First-principles data

r2SCAN predicts that EuF₄K (#62) has an elongation of the equilibrium shape of 1.05, a flatness of the equilibrium shape of 1.07, a share of the equilibrium shape on its main form of face of 30 %, a mean surface energy of the equilibrium shape of 0.52 J/m², a formation energy of a 5 nm particle of -3.639 eV per atom and a sphericity of the equilibrium shape of 0.93.
r2SCAN+rVV10 predicts that Cs₂HgS₄Sn (#15) has an elongation of the equilibrium shape of 1.02, a flatness of the equilibrium shape of 1.27, a share of the equilibrium shape on its main form of face of 21 %, a mean surface energy of the equilibrium shape of 0.30 J/m², a formation energy of a 5 nm particle of -0.865 eV per atom and a sphericity of the equilibrium shape of 0.92.
r2SCAN+rVV10 gives Zr2In2Si3Te (Pmmn) an elongation of the equilibrium shape of 1.07, a flatness of the equilibrium shape of 4.73, a share of the equilibrium shape on its main form of face of 72 %, a mean surface energy of the equilibrium shape of 0.53 J/m², a formation energy of a 5 nm particle of -0.456 eV per atom and a sphericity of the equilibrium shape of 0.62.
r2SCAN gives EuO₄Sb (#14) an elongation of the equilibrium shape of 1.22, a flatness of the equilibrium shape of 1.18, a share of the equilibrium shape on its main form of face of 23 %, a mean surface energy of the equilibrium shape of 1.24 J/m², a formation energy of a 5 nm particle of -2.197 eV per atom and a sphericity of the equilibrium shape of 0.91.
r2SCAN gives Cd₆Ti₂V₅W₅ (#51) an elongation of the equilibrium shape of 1, a flatness of the equilibrium shape of 2.82, a share of the equilibrium shape on its main form of face of 59 %, a mean surface energy of the equilibrium shape of 1.21 J/m², a formation energy of a 5 nm particle of 0.174 eV per atom and a sphericity of the equilibrium shape of 0.76.
r2SCAN predicts that BaLaPd₄Ra₂ (#6) has an elongation of the equilibrium shape of 1.11, a flatness of the equilibrium shape of 1.13, a share of the equilibrium shape on its main form of face of 27 %, a mean surface energy of the equilibrium shape of 0.53 J/m², a formation energy of a 5 nm particle of -0.427 eV per atom and a sphericity of the equilibrium shape of 0.92.
r2SCAN+U predicts that CaMo₂O₄ (#227) (remark: with most of the surface rearranged) has an elongation of the equilibrium shape of 1, a flatness of the equilibrium shape of 1, a mean surface energy of the equilibrium shape of 1.41 J/m², a formation energy of a 5 nm particle of -2.199 eV per atom and a sphericity of the equilibrium shape of 0.94.
r2SCAN+rVV10 predicts that BiIn₂Sb (#122) has an elongation of the equilibrium shape of 1.01, a flatness of the equilibrium shape of 1, a mean surface energy of the equilibrium shape of 0.50 J/m², a formation energy of a 5 nm particle of 0.026 eV per atom and a sphericity of the equilibrium shape of 0.94.